Calculated properties

According to r²SCAN, La12RuIr6 (R-3) has an absolute value of eQV_zz/h at the iridium nucleus of 438 MHz and a highest pure quadrupole resonance frequency of iridium of 237 MHz.
According to r²SCAN, amorphous Sb11Te89 has a static relative permittivity of 38.294.
At the r²SCAN level, PtAgAu4 (Cmmm) shows a platinum electric field gradient (Vzz) of -4.05 ×10²¹ V/m² and a ηQ(Pt) of 0.17.
At the r²SCAN level, the 189Os Mössbauer spectrum of OsAl2 (I4/mmm) shows an e²qQ for Os of -23.06 mm/s, an osmium electric field gradient (Vzz) of -32.4 ×10²¹ V/m² and a ηQ(Os) of 0.00.
At the r²SCAN level, Sr2NiIr3Si4 (P-4m2) shows a bulk modulus of 134 GPa.
At the r²SCAN+SOC level, ScMg3Co8 (P3m1) shows a MAE per unit volume of 0.77 MJ/m³, a magnetocrystalline anisotropy energy of 0.096 meV per magnetic atom, an anisotropy field of 2.2 T, a magnetic hardness parameter κ of 1.10 and an upper limit of the energy product of 158 kJ/m³.
According to r²SCAN, Zr3Ir (I-42m) has an iridium electric field gradient (Vzz) of 23.4 ×10²¹ V/m², a ηQ(Ir) of 0.79, an absolute value of eQV_zz/h at the iridium nucleus of 462 MHz and a highest pure quadrupole resonance frequency of iridium of 254 MHz.
At the r²SCAN level, AgIrSbO6 (P-31c) shows an iridium electric field gradient (Vzz) of -4.97 ×10²¹ V/m², a ηQ(Ir) of 0.54, an absolute value of eQV_zz/h at the iridium nucleus of 98.1 MHz and a highest pure quadrupole resonance frequency of iridium of 51.4 MHz.